Calculated properties

We ran r2SCAN+rVV10 on the SiO₂(100) (I4̄2d)/α-Bi₂Ti₄O₁₁(100) interface and found that its W_sep is 0.285 J/m^2, its shortest distance across the interface is 1.63 Å and its interface dipole is 0.893 eV.
We ran r2SCAN+rVV10 on the cubic HfRu(110)/orthorhombic MoO₃(100) interface (remark: this method failed a lab check: work of separation) and found that its W_sep is 2.96 J/m^2.
When the orthorhombic Al₄CO₄(110)/chalcopyrite CuBS₂(103) heterojunction is calculated with r2SCAN+rVV10 with HSE06 band edges, the barrier height for holes going from the film to the substrate is -1.39 eV and the barrier height for electrons going from the substrate to the film is 1.08 eV.
When 1L-MoTe₂/VTe₂ is calculated with r2SCAN+rVV10 with HSE06 band edges (remark: this method failed a lab check: a barrier's change between two contacts, against spectra), the φBn is 0.981 eV and the φBp is 0.395 eV.
When the cubic Fe(100)/cubic BaZrO₃(100) interface is calculated with r2SCAN+rVV10 (remark: this method failed a lab check: work of separation), the W_sep is 2.35 J/m^2.
We ran dielectric-dependent PBE0 on a-BLaO₃/GaN (remark: a learned potential made the glass) and found that its computed Eg (insulator) is 6.77 eV.
We ran r2SCAN+rVV10 with HSE06 band edges on hexagonal Be(0001) deposited on 4H SiC(101̄0) (remark: this method failed a lab check: a barrier's change between two metals on one substrate) and found that its φBn is 1.46 eV and its φBp is 1.68 eV.
We ran r2SCAN+rVV10 on the monoclinic Al₂O₃(100)/chalcopyrite CuBS₂(110) interface and found that its W_sep is 0.299 J/m^2, its shortest distance across the interface is 2.87 Å and its interface dipole is 0.309 eV.